DFT results

## monoclinic zirconia, defect pair of a vacant O site and F incorporated on the O sublattice (Va_O–F_O), charge 0, spin 1/2, on the O site with 4 Zr at a mean 2.21 Å and the O site with 3 Zr at a mean 2.09 Å, about C1 symmetry, nucleus: Zr with 6 O at 2.06 to 2.26 Å, 3.34 Å from the atom with the most spin
DD-PBE0 on HSE06 geometries results
remark: not checked against measurements
quadrupole coupling eQVzz/h of ⁹¹Zr: -33.4 MHz